First-principles data

Ag2PbTe3 in Cmc2_1, on the lattice of Ag2GeTe3 by DFT-r2SCAN -> near-Fermi-level density of states (DOS, window half-width ≈ 0.4 eV) 0.606 states/eV per atom
ZrRuFeSn in P4_2/mmc by BLYP -> near-Fermi-level density of states (DOS, window half-width ≈ 0.4 eV) 0.388 states/eV per atom
Ti5C6 in Cmmm, on the lattice of Ti5B6 by DFT-r2SCAN -> near-Fermi-level density of states (DOS, window half-width ≈ 0.4 eV) 0.370 states/eV per atom
Ru5Pd2Si2Ge2 in P3m1, on the lattice of Ru5Ni2Si2Ge2 by DFT-r2SCAN -> near-Fermi-level density of states (DOS, window half-width ≈ 0.4 eV) 0.578 states/eV per atom
ordered Mo1.5W1.5Sn in R-3 by HSE12 -> near-Fermi-level density of states (DOS, window half-width ≈ 0.4 eV) 0.404 states/eV per atom
Ga2Al4N3As3 in Cm, -1% uniaxial strain along [010] by DFT-PBEsol -> near-Fermi-level density of states (DOS, window half-width ≈ 0.4 eV) 0.128 states/eV per atom, energy difference ΔE with respect to the unstrained lattice 0.735 meV per atom, uniaxial stress σ (positive in tension) -1.226 GPa
Mn5CoIn6 in Immm by HSE12s -> near-Fermi-level density of states (DOS, window half-width ≈ 0.4 eV) 0.364 states/eV per atom, spin polarization near the Fermi level -13.75 %, maximum local spin moment 4.453 μ_B
CoNi3Si4 in Pmc21 by WC -> near-Fermi-level density of states (DOS, window half-width ≈ 0.4 eV) 0.286 states/eV per atom
Ti2NbCo6Ni3 in R3m, +1% biaxial strain in the (11-20) plane by DFT (LDA) -> near-Fermi-level density of states (DOS, window half-width ≈ 0.4 eV) 1.206 states/eV per atom
ordered In0.625Ga0.375Sb in C2/m by r2SCAN+rVV10 -> near-Fermi-level density of states (DOS, window half-width ≈ 0.4 eV) 0.555 states/eV per atom
Pt2Co3Ni2Al7 in P2/m, +4.5% shear strain between [010] and [100] by DFT-PBEsol -> near-Fermi-level density of states (DOS, window half-width ≈ 0.4 eV) 0.516 states/eV per atom, spin polarization near the Fermi level -5.76 %, maximum local spin moment 0.529 μ_B, energy difference ΔE with respect to the unstrained lattice 9.676 meV per atom, τ_shear 5.617 GPa
Zr2Cr2CN3 in Imm2, no spin by TM -> near-Fermi-level density of states (DOS, window half-width ≈ 0.4 eV) 0.558 states/eV per atom
NaLiAuF6 in P-31c, on the lattice of NaLiCuF6 by DFT-PBEsol (remark: doubtful: the average over energy may be far from the value at the Fermi level itself, and can even change the other way) -> near-Fermi-level density of states (DOS, window half-width ≈ 0.4 eV) 0.608 states/eV per atom
NbCo2 in P6_3/mmc by rVV10 -> near-Fermi-level density of states (DOS, window half-width ≈ 0.4 eV) 1.503 states/eV per atom, spin polarization near the Fermi level -2.71 %, maximum local spin moment 0.213 μ_B
SnSi2 in Pmna, +3% uniaxial strain along [010] by DFT-PBEsol -> near-Fermi-level density of states (DOS, window half-width ≈ 0.4 eV) 0.226 states/eV per atom, energy difference ΔE with respect to the unstrained lattice 4.155 meV per atom, uniaxial stress σ (positive in tension) 0.745 GPa
SnCd5Se3TeS2 in Cm, +4.5% shear strain between [010] and [100] by DFT-PBEsol -> near-Fermi-level density of states (DOS, window half-width ≈ 0.4 eV) 0.109 states/eV per atom, energy difference ΔE with respect to the unstrained lattice 5.085 meV per atom, τ_shear 1.565 GPa